DFT results

According to hybrid DFT (HSE06), V_Ge-F_i in zinc blende Si0.5Ge0.5 (an ordered alloy, charge -1, spin 1, about Cs symmetry, nucleus: Si with 4 Ge at 2.39 to 2.40 Å, 2.39 Å from the atom with the most spin, mean of 2 alike) (remark: the isotropic part lacks core polarization) has a principal ²⁹Si hyperfine value (smallest in size) of -3.54 MHz, a principal ²⁹Si hyperfine value (middle in size) of -4.53 MHz and a principal ²⁹Si hyperfine value (largest in size) of -8.58 MHz. At the LAK on r²SCAN geometries level, Fd-3m Si_(1−x)Sn_x with x = 1.56% (7.7×10²⁰ substitutional Sn atoms per cm³) (periodic array of neutral dopants, at the undoped r2SCAN lattice, no spin-orbit coupling) (remark: the same calculation in HSE06 missed its lab check) shows a computed change in the band gap on doping (between the host-like band edges) of -0.045 eV. At the PBEsol with a finer k-mesh on r²SCAN+rVV10 geometries level, the Ir(001)/wz-AlN(0001)/Ir(001) heterostructure under short-circuit conditions (8 cation planes thick, fcc Ir strained to fit the film, abrupt single-domain model) (remark: the same calculation in HSE06 missed its lab check) shows an electron barrier (interface that the polarization points away from) of 2.61 eV, an electron barrier (interface that the polarization points toward) of 3.11 eV, a hole barrier (interface that the polarization points away from) of 1.63 eV and a hole barrier (interface that the polarization points toward) of 1.13 eV. According to transition-state theory on r²SCAN+rVV10, the reaction SiH2I2 → SiH2I* + I* at a full inhibitor layer of (dimethylamino)trimethylsilane (bound by SiMe3(NMe2) → SiC5H14N* + ½ H2; 2.0 per nm²) on bare W(110) (1.48 nm² cell, gas at 10 Pa) (remark: not checked against measurements; from a constrained structure, not a true saddle; other bonds change too; the inhibitors move aside, over an unknown barrier; the top may be a constrained point on the way into the layer; with estimated vibrations) has a log10 of the net rate per site in s⁻¹, ignoring competing reactions (250 °C) of -4.0, a log10 of the net rate per site in s⁻¹, ignoring competing reactions (400 °C) of -3.3 and a log10 of the net rate per site in s⁻¹, ignoring competing reactions (550 °C) of -2.8. At the r²SCAN with semicore states level, an O atom (bonded to 2 In and 2 Ga at 1.85 to 2.28 Å) in amorphous phase of In-Ga-Zn-O with 2:3:1 cation stoichiometry (defect-free, quenched sample 2) (remark: such values missed their lab check; a learned potential made the glass; the sign means little, as η is near 1) shows a quadrupole coupling C_Q of ¹⁷O of -2.31 MHz. At the HSE06 on r²SCAN+rVV10 geometries level, a free-standing (0001) film of 4 cation layers cut from layered hexagonal (P63/mmc) GaN (indexed on a 3.3 × 3.3 × 4.7 Å cell, bare) (remark: not checked against measurements; the k-mesh can miss a band edge) shows an ionisation energy (face with the higher vacuum level) of 5.78 eV, an ionisation energy (face with the lower vacuum level) of 5.75 eV, an electron affinity (face with the higher vacuum level) of 2.81 eV, an electron affinity (face with the lower vacuum level) of 2.78 eV and a computed band gap (counting any surface states) of 2.97 eV. At the r²SCAN+rVV10//rev-vdW-DF2 level, the PtSi(011) surface reaction SiH3OC(CH3)(CHC(CH3)(O)) → SiH2OC(CH3)(CHC(CH3)(O)) + H (all species adsorbed, Si termination, axes b < a < c) (remark: the same calculation in rev-vdW-DF2 missed its lab check; a lower, chelated state may have been missed) shows an activation barrier from the adsorbed reactant of 0.31 eV. At the PBEsol + transition-state theory with r²SCAN vibrations level, the Si vacancy on the Si-terminated C54-TiSi2(111) surface (top atoms shifted to the lowest form found in the cut's own cell, with a the shortest axis and c the longest) (remark: the same calculation in r2SCAN missed its lab check on pure metals' adatoms; its lowest form is 2 × Si vacancy plus Si adatom; a lower path may exist; a lower form of the defect may exist; the path runs obliquely to this direction) shows a log10 of the defect's own diffusion coefficient in cm²/s at 300 °C (across [-110]) of -8.5, a log10 of the surface mass-transport diffusivity δD in cm³/s at 100 °C (across [-110], stoichiometric crystal) of -27.9, a log10 of the surface mass-transport diffusivity δD in cm³/s at 300 °C (across [-110], stoichiometric crystal) of -21.4 and a log10 of the surface mass-transport diffusivity δD in cm³/s at 400 °C (across [-110], stoichiometric crystal) of -19.6. At the PBEsol + Landauer transport level, the fcc Ir(111) / ~10 Å melt-quenched Ta2N / fcc Ir(111) junction (the lowest in energy of 3 small samples, listed from the bottom up, close-packed rows parallel, the two leads twinned) (remark: the same calculation in r2SCAN missed its lab check on sharp joins of pure metals; a learned potential made the glass) shows a specific resistance of 3.22 fΩ m², a mean electron reflection probability of 86.1 % and a Landauer conductance per area of 0.2676 ×10¹⁵ S/m². At the r²SCAN ΔSCF on r²SCAN+rVV10 geometries level, an O atom (bonded to H and Si, and to Ru of the surface) of intact adsorbed SiMe3(OH) on adsorbate-free Ru (0001) facet (coverage 0.99 per nm²) (remark: not checked against measurements) shows a core-level O 1s binding-energy shift (relative to O bonded to H and Si in gaseous SiMe3(OH), after adding the adsorbate-free surface's work function) of -0.67 eV, an initial-state part of the O 1s shift (relative to O bonded to H and Si in gaseous SiMe3(OH), after adding the adsorbate-free surface's work function) of 2.37 eV and a final-state (screening) part of the O 1s shift (relative to O bonded to H and Si in gaseous SiMe3(OH), after adding the adsorbate-free surface's work function) of -3.04 eV. At the PBEsol ΔSCF on r²SCAN+rVV10 geometries level, a C atom (bonded to H and 2 C; one of 3 alike) of intact adsorbed benzene on adsorbate-free Co (0001) facet (coverage 1.19 per nm²) (remark: not checked against measurements) shows a core-level C 1s binding-energy shift (relative to C bonded to H and 2 C in gaseous C6H6, after adding the adsorbate-free surface's work function) of -0.60 eV. At the HISS level, an O vacancy occupied by a single H atom in amorphous In-Ga-Zn-O (In:Ga:Zn = 1:4:1) (Fermi level at the conduction band minimum, against ½O2 and ½H2) (remark: a learned potential made the glass; not checked against measurements; some of its traps are shallow in r2SCAN, and may ionise in a larger cell) shows a standard deviation over sites of the formation energy (charge -1) of 0.47 eV. According to rev-vdW-DF2, CHCHO adsorbed on the Mo (321) facet has a shortest bond from adsorbate C to surface Mo of 2.17 Å, a shortest bond from adsorbate O to surface Mo of 2.09 Å, a C-H bond length within the adsorbate of 1.10 Å, a C-C bond length within the adsorbate of 1.41 Å and a C-O bond length within the adsorbate of 1.40 Å. According to DFT (r2SCAN), Ni3Mg2Si (R-3m) (r2SCAN structure) has a product ρλ of resistivity and mean free path (constant mean free path, along a) of 27.8 ×10⁻¹⁶ Ω m², a product ρλ of resistivity and mean free path (constant mean free path, along c) of 8.88 ×10⁻¹⁶ Ω m² and a product ρλ of resistivity and mean free path (constant mean free path, from the conductivity's mean over directions) of 16.3 ×10⁻¹⁶ Ω m². At the DD-PBE0 level, nitrogen substituting for oxygen in amorphous indium gallium zinc oxide (In:Ga:Zn = 2:1:1) (at an O site originally bonded to In at 2.02 Å, In at 2.06 Å, In at 2.12 Å, Fermi level at the conduction band minimum, against ½N2 and ½O2) (remark: a learned potential made the glass; not checked against measurements, and a related check on crystals missed; a single hole may be bound too weakly; one site in one model) shows a formation energy (charge 0) of 4.83 eV. At the rev-vdW-DF2 level, solid Ga2(NEt2)2H4 (molecular crystal, space group P21/c, 2 formula units per primitive cell, hypothetical packing copied from the Al analogue) shows a mean Ga-N bond length of 2.030 Å, a shortest intermolecular H-H contact of 2.16 Å, a shortest intermolecular C-H contact of 2.95 Å, a shortest intermolecular C-C contact of 3.97 Å and a shortest intermolecular Ga-C contact of 4.14 Å. According to PBEsol with a finer k-mesh on r²SCAN+rVV10 geometries, a shorted capacitor of polar (Pca21) Hf0.5Zr0.5O2 (001) between W(110) electrodes (8 cation planes thick, ordered alloy, bcc W strained to fit the film, abrupt single-domain model, polarization counted from cubic fluorite, with 1 O removed for each outermost cation at its top interface, polarized away from the top interface) (remark: not checked against measurements; includes any change in the interface's reconstruction) has an energy change from the stoichiometric interface (relative to O2 at 0 K, uncorrected) of 4.25 eV per O removed. At the HSE06 on r²SCAN geometries level, an In atom (bonded to 6 O; 3.98 Å from the defect) at interstitial H (charge +1; as a hydroxyl; nearest metals Zn at 2.3 Å, Ga at 2.5 Å, Zn at 2.5 Å, In at 2.6 Å and Zn at 2.9 Å) in amorphous phase of In-Ga-Zn-O with 1:1:4 cation stoichiometry (remark: such values missed their lab check, which had only other elements; a learned potential made the glass; includes a lasting rearrangement of the glass) shows a quadrupole coupling C_Q of ¹¹⁵In of -360 MHz. According to ωB97M-V/C-PCM//B3LYP-D4, HF-mediated Si–N bond cleavage in the Si(NH2)2(OH)-N(SiH3)2 cluster model of SiN_x in water (3 further explicit waters, etchant at 1 mol/L, associative path) (remark: this method missed its lab check; the change with temperature is unreliable; probably overstates the barrier, as another protonated group would leave first; another path, with a much lower barrier, may be taken instead; ωB97M-V's Si-N barriers are far below those from measured etch rates) has a log10 of the Eyring rate per bond in s⁻¹ (80 °C, 1 mol/L of etchant) of 1.6. At the transition-state theory on optB88-vdW//r²SCAN+rVV10 level, the reaction O-H* + Ge2H6 → O-GeH3* + GeH4 on a-SiO2 with an OH site density of 4.1 sites/nm² (1.45 nm² cell, gas at 10 Pa) (remark: r2SCAN+rVV10 missed its lab check on sticking probabilities; one patch of a glass that a learned potential made; the slab has a lower form; with estimated vibrations) shows a log10 of the rate constant of the reaction from the adsorbed state in s⁻¹ (250 °C) of -7.7. At the transition-state theory with Eckart tunneling on ωB97M-V//ωB97X-D3(BJ) level, the reaction of B(CH3)3 with Si2H6 to form CH3B(CH3)SiH3 and SiH3CH3 in the gas phase (remark: not checked against measurements) shows a log10 of the reaction probability per collision (100 °C, high-pressure limit) of -29.0, a log10 of the reaction probability per collision (200 °C, high-pressure limit) of -24.1, a log10 of the reaction probability per collision (300 °C, high-pressure limit) of -20.9 and a log10 of the reaction probability per collision (400 °C, high-pressure limit) of -18.6. According to DFT (LDA), wurtzite ZnO with Mg on 66.7% of the cation sites ((0001) film at 0% biaxial strain, one quasi-random Mg32Zn16O48 cell, uniform polarization reversal through the layered hexagonal structure) (remark: the same calculation in r2SCAN+rVV10 missed its lab check; real films switch at far lower fields) has an intrinsic coercive field from the path's steepest slope (forward) of 19.3 MV/cm and an intrinsic coercive field from the path's steepest slope (backward) of 19.5 MV/cm. At the B2GP-PLYP-D3(BJ)//ωB97X-D3(BJ) level, the gas-phase ion-pair formation e⁻ + CaMe → Ca⁺ + CH3⁻ + e⁻ (remark: not checked against measurements) shows a thermochemical threshold energy at 0 K of 7.43 eV. At the ωB97M-V//ωB97X-D3(BJ) level, the gas-phase dissociative ionization e⁻ + RuCpH(CO)2 → RuH(CO)2⁺ + Cp + 2 e⁻ (remark: not checked against measurements) shows a thermochemical threshold energy at 0 K of 11.86 eV. At the r²SCAN ΔSCF on r²SCAN+rVV10 geometries level, a C atom (in CH3; bonded to 3 H, and to Si of the surface) of reacted BMe3 (split into C2H6B (on Si) and CH3 (on Si)) on bare Si(100), with buckled dimers (p(2×2)) (coverage 0.85 per nm²) (remark: not checked against measurements; other products may be lower) shows a core-level C 1s binding-energy shift (relative to C bonded to 3 H and B in gaseous BMe3) of -1.00 eV, an initial-state part of the C 1s shift (relative to C bonded to 3 H and B in gaseous BMe3) of 1.32 eV and a final-state (screening) part of the C 1s shift (relative to C bonded to 3 H and B in gaseous BMe3) of -2.32 eV. According to ωB97M-V//ωB97X-D3(BJ), the gas-phase dissociative ionization e⁻ + AlH(OiPr) → AlH⁺ + OiPr + 2 e⁻ (remark: not checked against measurements) has a thermochemical threshold energy at 0 K of 11.51 eV. At the rev-vdW-DF2 level, solid Ru(C5H4SiMe3)2 (C5H4SiMe3 has SMILES C[Si](C)(C)c1cc[cH-]c1) (molecular crystal, space group P21/c, 2 formula units per primitive cell, hypothetical packing copied from the Fe analogue) shows a density of 1.512 g/cm³ and a lattice constant along the unique axis of 7.872 Å. At the HSE06 on r²SCAN geometries level, an O atom (bonded to 1 In, 1 Ga and 1 Zn; 3.45 Å from the defect) at an O vacancy (charge 0; the missing O was bonded to 1 In, 1 Ga and 2 Zn; nearest metals Zn at 2.1 Å, Ga at 2.2 Å, In at 2.3 Å, Zn at 2.4 Å and Zn at 3.0 Å) in low-density amorphous InGaZnO4 (4.75 g/cm³) (remark: such values missed their lab check; a learned potential made the glass) shows a quadrupole coupling C_Q of ¹⁷O of 2.97 MHz. According to DFT-PBEsol, Ba-doped polar orthorhombic ZrO2 (Pca2₁) with Ba on 3.12% of cation sites and charge-compensating vacancies on 1.56% of O sites ((111) film at +2% biaxial strain, one quasi-random Zr31BaO63 cell, single domain, axis 1 the long one and 3 along the polarization as counted from fluorite) (remark: not checked against measurements) has a piezoelectric constant e33 of -1.43 C/m², a piezoelectric constant e31 of -2.26 C/m², a piezoelectric constant e32 of -2.08 C/m², a piezoelectric constant e15 of -0.46 C/m² and a piezoelectric constant e24 of 0.66 C/m². At the r²SCAN-D4//ωB97X-D3(BJ) level, the gas-phase dissociative ionization e⁻ + CoCl2(py) → CoCl2⁺ + pyridine + 2 e⁻ (py: pyridine) (remark: not checked against measurements) shows a thermochemical threshold energy at 0 K of 11.29 eV. At the r²SCAN-D4//PBE0-D3(BJ) level, the gas-phase reaction Zr(OEt)4 + H2S → Zr(OEt)3(SH) + EtOH (remark: not checked against measurements) shows a reaction enthalpy at 298 K of 33.6 kJ/mol. At the rev-vdW-DF2 level, W substituting for one Si atom at a depth of 3.0 Å in Co/Si-terminated CoSi(100) (remark: this method missed its lab check on pure metals) shows a segregation energy (from the like site 4.4 Å deep, negative if this site is favored) of -0.06 eV.